At the r²SCAN, for the best-conducting or the mean polarisation level, ZrMo7 (space group P4/mmm) shows an energy of the lowest plasmon for the best-conducting or the mean polarisation of 11.14 eV. At the r2SCAN level, hexagonal In₃Sc₅Li (space group P6₃/mcm) shows a density of 4.70 g/cm³, an energy above competing phases of 10 meV/atom, a cohesive energy of 3.66 eV/atom and a states at Fermi level of 0.55 per eV per atom. According to r2SCAN, the (112) surface of RuBe4 (space group Cmcm) has a work function of 4.84 eV. At the strained cells' stresses (r²SCAN+rVV10) level, rhombohedral Mg₄GeSi (space group R3̄m) shows a longitudinal modulus, as AMSET was given it of 125 GPa.